Simulation summary

Q: What does r²SCAN+rVV10//rev-vdW-DF2 give for adsorbed Mo(HI)(NH)I₃ on β-phase Mo₂N(001) with a mixed Mo–N termination (remark: the same calculation in rev-vdW-DF2 missed its lab check; the program warned about an electronic state; some starts fell apart, so it may be short-lived)?
A: The E_f (vs. Mo(s), HI(g), NH₃(g), H₂(g)) is -7.03 eV.

Task: estimate the r²SCAN+rVV10 result for SiH2(NEt2)2 adsorbed on amorphous SiO2 with 4.1 Si-CH3 per nm² (coverage 0.69 per nm², intact) (remark: one small patch, and a learned potential made the glass).
Answer: net atoms-in-molecules (Bader) charge on the adsorbate 0.01 e and vacuum energy level shift on adsorption 0.23 eV

Q: What does DFT-r2SCAN give for Ti at the coincidence interface of Al(111) with Ti-terminated TiN(111) (one solute atom per 0.90 nm², matched at 13:12 surface cells, rotated by 16.1°, TiN strained by -1.7% and -1.7%) (remark: not checked against measurements; an idealized interface, with no sites tried inside the TiN; may depend on the cell's size; the fracture surfaces are metastable; the conductor would break within itself first)?
A: The free-surface segregation energy, solute on the TiN fracture surface, referenced to a substitutional site in bulk aluminum (negative if bound) is 1.70 eV.

Task: estimate the DFT-HSE06 result for an extra Sn atom on the surface of free-standing puckered monolayer SnSe (remark: such sites, shapes and spins missed their lab check).
Answer: overall spin moment when the charge is +2 0.0 μ_B, overall spin moment when the charge is +1 1 μ_B, overall spin moment when the charge is 0 0.0 μ_B, overall spin moment when the charge is -1 1 μ_B and overall spin moment when the charge is -2 0.0 μ_B

Q: What does r²SCAN-D4//ωB97X-D3(BJ) give for the complex of Ga(CH₃)₂I with Al(CH₃)I₂ formed when Ga(CH₃)₃ and AlI₃ exchange ligands in the gas phase (multiplicity: singlet) (remark: not checked against measurements)?
A: The 298 K enthalpy referenced to the isolated reactants is -131.2 kJ/mol.

Task: estimate the r²SCAN+rVV10 result for a shorted capacitor of polar (Pca21) Hf0.5Zr0.5O2 (001) between W(110) electrodes (8 cation planes thick, ordered alloy, at +2% biaxial strain, bcc W strained to fit the film, abrupt single-domain model, polarization counted from cubic fluorite, at the interface that the polarization points toward) (remark: not checked against measurements).
Answer: areal density of O(film)–W(electrode) contacts 8.5 per nm², d_min(O_film–W_electrode) 2.02 angstrom, interatomic distance averaged over O(film)···W(electrode) contacts 2.09 angstrom, areal density of Zr(film)–W(electrode) contacts 13.3 per nm², d_min(Zr_film–W_electrode) 2.81 angstrom and interatomic distance averaged over Zr(film)···W(electrode) contacts 3.20 angstrom

Task: estimate the transition-state theory on rev-vdW-DF2//r²SCAN+rVV10 result for the reaction [C2H3O2]* + MoCl5 → Cl* + [C2H3O2]MoCl4* at a full inhibitor layer of acetic acid (bound by AcOH + OH* → C2H3O2* + H2O; 3.9 per nm²) on amorphous Ta2O5 with 4.7 OH per nm² (1.27 nm² cell, gas at 10 Pa) (remark: not checked against measurements; from a constrained structure, not a true saddle; in the adsorbed product the ligand only bridges to the surface; one patch of a glass that a learned potential made; other bonds change too; the slab has a lower form; with estimated vibrations).
Answer: log10(k_rev/s⁻¹) at 400 °C 8.0

Task: estimate the CCSD(T)//ωB97X-D3(BJ) result for F⁻ formation from gaseous TiF₂Cl₂ by electron-induced ion-pair dissociation, leaving TiFCl₂⁺ (remark: not checked against measurements; some of this molecule's thresholds have a large triples correction).
Answer: thermochemical threshold Eth(0 K) 11.32 eV

Task: estimate the vdW-DF2 result for CF₂(ads) on clean Co(0001) (molecularly adsorbed at 1.19 per nm²) (remark: the same calculation in r2SCAN+rVV10 missed its lab check; at best metastable, as a reacted form is lower in r2SCAN+rVV10).
Answer: adsorption energy, negative when adsorption is favourable -1.75 eV

Q: What does HSE06 + transition-state theory with r²SCAN prefactors give for low-density a-InGaZnO₄ (5.53 g/cm³) with interstitial H (averaged over sites) (remark: a learned potential made the glass; not checked against measurements; only 10 of 32 sites gave a value; in r2SCAN it would probably ionise first at some sites; a larger cell would probably lower r2SCAN's barrier at some sites)?
A: The base-10 logarithm of the transition-state-theory rate (per second) for metal-bound H to hydroxyl conversion over the lowest barrier, q = -1, 100 °C is -0.3, the base-10 logarithm of the transition-state-theory rate (per second) for metal-bound H to hydroxyl conversion over the lowest barrier, q = -1, 250 °C is 3.6 and the base-10 logarithm of the transition-state-theory rate (per second) for metal-bound H to hydroxyl conversion over the lowest barrier, q = -1, 400 °C is 5.8.

Q: What does LAK on r²SCAN geometries give for a Ga atom (bonded to 5 O; 3.54 Å from the defect) at interstitial H (charge -1; as a hydroxyl; nearest metals Zn at 2.5 Å, In at 2.6 Å, Zn at 2.6 Å, Zn at 2.9 Å and Zn at 3.0 Å) in amorphous oxide with a metal composition of In:Ga:Zn = 1:1:2 (remark: such values missed their lab check; a learned potential made the glass; it may ionize in a larger cell; metals trap two of the electrons, and in HSE06 such forms are almost never as stable as charge +1; includes a lasting rearrangement of the glass)?
A: The ⁷¹Ga C_Q is 21.1 MHz.

Task: estimate the DD-r²SCAN result for Cd on Hf's site in monoclinic HfO2 in P21/c (net spin 1 μB at charge +1 and 0 μB at charge 0) (remark: the same atoms are lower as another defect; the carrier changes its orbital on the way; the host also self-traps holes; such barriers missed their lab check, and real ones can be far lower).
Answer: Marcus hole-capture barrier, q = 0 0.00 eV

Task: estimate the CCSD(T)//PBE0-D3(BJ) result for the gas-phase reaction BMe2(NiPr2) → BHMe2 + iPrN=CMe2 (remark: not checked against measurements).
Answer: ΔH_298K for the reaction 190.3 kJ/mol

Q: What does DFT-r2SCAN give for a Cr-on-Al substitution in copper dialuminide in #140 (chemical potentials bounded by the elemental phases or spontaneous vacancy formation, competing compounds not considered) (remark: not checked against measurements)?
A: The dissolution energy of Cr from bulk Cr (Cu-rich) is 0.26 eV and the dissolution energy of Cr from bulk Cr (Al-rich) is 0.50 eV.

Task: estimate the PBEsol ΔSCF on r²SCAN+rVV10 geometries result for an N atom (bonded to 2 C and Ta; N-C 1.44 to 1.46 Å, N-Ta 2.05 Å) of intact adsorbed Ta(NMe2)5 on bare TiN(100) (coverage 0.86 per nm²) (remark: not checked against measurements; the hole is probably overscreened in this small cell).
Answer: core-level N 1s binding-energy shift (relative to N bonded to 2 C and Ta in gaseous Ta(NMe2)5, 1.45, 1.45 and 2.04 Å from its heavy neighbours, after adding the adsorbate-free surface's work function) -1.33 eV

Q: What does LAK on r²SCAN geometries give for an In atom (bonded to 6 O; 3.76 Å from the defect) at an O vacancy holding one H (charge +1; as H on metal; the missing O was bonded to 3 Ga; nearest metals Ga at 1.9 Å, Ga at 2.3 Å, Ga at 2.3 Å, Zn at 2.5 Å and Ga at 3.4 Å) in amorphous oxide with a metal composition of In:Ga:Zn = 1:2:1 (remark: such values missed their lab check, which had only other elements; a learned potential made the glass)?
A: The ¹¹⁵In nuclear quadrupole coupling constant (C_Q) is 199 MHz.

Task: estimate the DFT-r2SCAN result for the (0001) surface of ZrB2 in P6/mmm (AlB2-type structure, 17.8 Å slab, relaxed in the 1×1 cell, cut between atomic planes 1.78 Å apart, with Zr outermost on one side and B on the other, on the side cut with Zr outermost, for the B atom 1.69 Å below the outermost atom) (remark: r2SCAN probably overstates the clean faces' magnetism).
Answer: z − z_bulk (z along the outward surface normal) 0.01 angstrom, magnitude of the lateral shift from the unrelaxed bulk position 0.00 angstrom, Bader charge -0.87 e, minimum B-B distance 1.829 angstrom and site-resolved magnetic moment 0.00 μ_B

Q: What does ωB97X-D3(BJ) give for gaseous Hf(EtCp)(NMe2) (name: (dimethylamido)(ethylcyclopentadienyl)hafnium)?
A: The shortest distance from the central hafnium atom to a ligand carbon atom is 2.505 angstrom, the longest Hf–C distance from the central atom to a ligand is 2.567 angstrom, the r(Hf-N) is 2.040 angstrom and the EtCp-Hf-N angle is 171 degrees.

Q: What does DFT-r2SCAN give for Be on Ga's site in wurtzite GaN in P63mc (charge -1)?
A: The on-site spring constant k_min of beryllium in the most compliant direction is 9.3 eV/Å², the Be self-force constant in the principal direction of intermediate stiffness is 9.5 eV/Å² and the maximum principal value of the onsite force-constant tensor Φii of the beryllium atom is 9.5 eV/Å².

Task: estimate the ωB97M-V/SMD//B3LYP-D4 result for aqueous-phase Si-N cleavage by HF + HCl in Si(NH₂)₃-NHSiH₃ (SiN cluster model) (3 additional explicit water molecules, 1 M preassociated etchant, associative pathway) (remark: this method missed its lab check).
Answer: electronic complexation energy (reactant complex minus separated reactants) -114.2 kJ/mol, ΔE‡_el (separated reactants → TS1, Si-F bond formation) -101.5 kJ/mol, electronic energy of the first intermediate (adduct) relative to the separated reactants -204.5 kJ/mol, electronic energy change from the separated reactants to the second transition state, in which a new Si–O bond is formed -155.9 kJ/mol, Eel(INT2, adduct) − Eel(separated reactants) -167.9 kJ/mol and ΔEel for separated reactants → TS3 (2 H transferred) -152.8 kJ/mol

Q: What does rev-vdW-DF2 give for the reaction cyclo[C(CH2CH3)CH2CH2CHCHCH]* → cyclo[C(CH2CH3)CH2CHCHCHCH]* + H* on Ru(10-15)?
A: The r(C···H) of the scissile bond in the transition structure is 1.44 angstrom, the modulus of the imaginary harmonic frequency of the transition structure on a rigid slab is 626 cm⁻¹, the Bader charge on the adsorbate in the transition state (net) is -0.27 e and the zero-point energy correction to the forward activation energy is -0.14 eV.

Task: estimate the rev-vdW-DF2 result for solid Ba(C5Me5)2(thf)2 (molecular crystal, space group C2/c, 4 formula units per primitive cell) (remark: this method missed its lab check on differences between like compounds; this functional's sublimation energies depend on the pseudopotentials).
Answer: static energy of sublimation ΔE_sub, phonons and molecular vibrations excluded 188.5 kJ/mol, Δ_subH at 298 K (approximated by static Δ_subE − 2RT) 183.5 kJ/mol, negative of the intermolecular lattice energy 202.1 kJ/mol and molecular relaxation energy (gas-phase minimum minus isolated molecule at its crystal geometry) -13.7 kJ/mol

Task: estimate the r²SCAN+rVV10 result for butanal adsorbed on Cu2O(100) with 5.6 bridging OH per nm² (a model of copper's native oxide) (1.43 nm² cell).
Answer: change in the surface-normal dipole moment per cell on adsorption, positive if its positive end is on the vacuum side 0.18 e Å, zero-point correction to the adsorption energy, ΔE_ZPE 0.04 eV and molar entropy of adsorption (harmonic) at 250 °C and 1 bar -164 J/(mol K)

Task: estimate the rev-vdW-DF2 result for SiH₂ adsorbed on the clean RuAl(110) surface (molecularly adsorbed at 1.00 per nm²) (remark: the same calculation in r2SCAN+rVV10 missed its lab check; at best metastable, as a reacted form is lower in r2SCAN+rVV10).
Answer: adsorption energy, negative when adsorption is favourable -3.92 eV